First-principles data

tetragonal ordered Ga0.4Sc0.6N in #139, using the Ga2Al3N5 cell parameters by GGA-PBEsol → density of states within about 0.2 eV of the Fermi level 0.015 states/eV per atom
rhombohedral Al3 Hf2 Ni1 in #166 by TM → density of states within about 0.2 eV of the Fermi level 0.823 states/eV per atom
hexagonal Co1 Ni3 in #187, (0001)-plane biaxial strain: +1% by N12 (remark: doubtful: the average over energy may be far from the value at the Fermi level itself, and can even change the other way) → density of states within about 0.2 eV of the Fermi level 1.499 states/eV per atom
hexagonal Ag1 Ga1 Ni1 Sc1 in #186 by HSE → density of states within about 0.2 eV of the Fermi level 0.361 states/eV per atom